Simulation summary

Task: estimate the optB88-vdW result for Na6Ag7 (space group R-3m).
Answer: crystal density 5.16 g/cm³, energy above the convex hull of competing phases 4 meV/atom and DOS at E_F 0.32 per eV per atom